AlB4N5 [I-4m2, #119], (001) biaxial strain, ε = -2.25% by r²SCAN => unit-cell parameter a 2.585 angstrom, unit-cell parameter c 19.35 angstrom, ρ 3.602 g cm⁻³, mean nearest-neighbour (NN) spacing 1.594 angstrom, minimum distance from Al to its nearest neighbors 1.799 angstrom, longest Al bond length in the first coordination shell 1.799 angstrom
Rb2NaIrO6 [Fm-3m, #225] by r²SCAN => unit-cell parameter a 8.440 angstrom, ρ 5.327 g cm⁻³, mean nearest-neighbour (NN) spacing 2.133 angstrom
zinc-blende BeSe [F-43m], +1.2% biaxial strain in the (111) plane by r²SCAN => unit-cell parameter a 5.201 angstrom, ρ 4.155 g cm⁻³, mean nearest-neighbour (NN) spacing 2.237 angstrom, minimum distance from Se to its nearest neighbors 2.237 angstrom, longest Se bond length in the first coordination shell 2.257 angstrom, strain perpendicular to the (111) plane -0.452 % [experimental value: unstrained BeSe (F-43m): density = 4.32 g/cm³; unstrained BeSe (zincblende (B3), F-43m): a = 5.1 Å]
CdMgZnSSe2 [Cc] by r²SCAN => unit-cell parameter a 7.140 angstrom, unit cell dimension b 12.33 angstrom, unit-cell parameter c 7.129 angstrom, ρ 4.399 g cm⁻³, mean nearest-neighbour (NN) spacing 2.432 angstrom, conventional unit-cell parameter β 109.3 deg